Simulation summary

At the SOGGA level, AuCu2GaMg4 (space group R-3m) shows a calculated bandgap of 0.00 eV.
According to DFT-r2SCAN, Cd7Pd3 (space group Im-3m) (same cell size and shape as Pd3Ga7) has a mean nearest-neighbor separation of 2.582 Å and a mean first-shell distance at the Cd site of 2.678 Å.
At the rev-vdW-DF2 level, SSe3SnTi (space group Pm) shows a N(E) within ~0.2 eV of EF of 0.280 states/eV per atom.
At the DFT-HSE06 level, AgAlSe3Zn (space group Cm) (Cm atomic arrangement with 57% mixed pairs) shows a cell volume per atom of 24.4 Å³/atom.
According to DFT-HSE06, Fr2H6Hf (space group P-3m1) has a B0 of 12 GPa.
At the DFT-r2SCAN level, Al2NP (space group Cm) shows a heat of formation of -0.99 eV/atom.
At the vdW-DF level, B3Ca5FO9 (space group Cm) (shear strain of +6.75% between the [100] and [010] directions) shows an electron effective mass of 0.60 m_0.
At the DFT-PBEsol level, FeI3Rb (space group P6_3/mmc) (moments alternating up-down-up-down) shows a mean nearest-neighbor separation of 3.016 Å.
According to DFT-PBEsol, Nb4ZrFe5 (space group P4/mmm) (at 6 GPa) has a N(E) within ~0.2 eV of EF of 0.877 states/eV per atom, a spin polarisation near the Fermi level of 64.06 %, a Hill shear modulus of 58.59 GPa, a polycrystalline Young's modulus (Hill) of 162.1 GPa, a second-order elastic constant C11 of 326.9 GPa and a second-order elastic constant C12 of 183.8 GPa.
According to SCAN+rVV10, bcc W (-2.25% strain along [111], no Poisson relaxation) has a N(E) within ~0.2 eV of EF of 0.420 states/eV per atom, an average Fermi velocity of 8.888 10⁵ m/s and a uniaxial normal stress (compression negative) of -13.47 GPa.
At the DFT-PBEsol level, Co2Ge3Ir5Si (space group P3m1) shows a N(E) within ~0.4 eV of EF of 0.721 states/eV per atom.
According to SevenNet-l3i5 (machine-learned potential), double perovskite AlO6Sr2Ta has a heat of formation of -3.07 eV/atom.
According to DFT-PBEsol, GaPt3Y4 (space group Pmm2) (ε_biax = +2% in the (001) plane) has a N(E) within ~0.2 eV of EF of 0.637 states/eV per atom, an E_strained − E_unstrained of 6.570 meV per atom and a mean in-plane normal stress in the tension-positive convention of 2.455 GPa.
According to vdW-DF3-opt2, Al3GaO4 (space group C2) (ε_biax = +2% in the (001) plane) has a hole effective mass (harmonic mean over directions) of 1.315 m_0.
At the DFT-HSE06 level, PdGeF6 (space group R-3m) shows a calculated lowest direct bandgap of 3.269 eV.
According to DFT-r2SCAN, Ge2Ir (space group Fm-3m) has a second-order elastic constant C44 of 29.47 GPa, a νH of 0.423, a vL (polycrystal) of 4.223 km s⁻¹, a polycrystalline transverse sound velocity of 1.546 km s⁻¹ and a θD from elastic constants of 202.0 K.
At the WC level, CoPdPt2 (space group P4/mmm) shows a N(E) within ~0.2 eV of EF of 1.092 states/eV per atom, an average Fermi velocity of 3.796 10⁵ m/s, a spin polarisation near the Fermi level of -25.40 %, a largest atomic spin magnetic moment of 1.975 μ_B and an orbital part of the moment on the most strongly magnetic element of 0.061 μ_B.
At the rev-vdW-DF2 level, V2Mo2SeTe7 (space group P3m1) shows a N(E) within ~0.4 eV of EF of 0.393 states/eV per atom, a spin polarisation near the Fermi level of -8.99 % and a largest atomic spin magnetic moment of 0.843 μ_B.
According to AM05, bcc Ta (remark: doubtful: it includes the strain energy of another functional's geometry) has a ΔE relative to Pm-3n of -39.59 meV per atom.
According to MACE-MPA-0 (machine-learned potential), BaCa2Pb (space group Cmcm) (remark: doubtful: it relaxed to a cell whose proportions differ from the given one's by over 8%) has a lowest zone-centre optic mode frequency (negative when imaginary) of 37.29 cm-1.
At the HSE06+D3 level, SbScSe3 (space group P2_1/m) (ε_biax = +1.6% in the (001) plane) shows a calculated bandgap of 1.18 eV.
At the PET-OMat-S (machine-learned potential) level, Sr2NiPdS4 (space group C2/m) shows a lowest zone-centre optic mode frequency (negative when imaginary) of 40.01 cm-1.
According to DFT-r2SCAN, Se4V5 (space group I4/m) (+3% [100] uniaxial strain) has a cell volume per atom of 16.1 Å³/atom.
According to HSE06+D3, AlSeCl (space group Pmmn) has a cell volume per atom of 22.0 Å³/atom.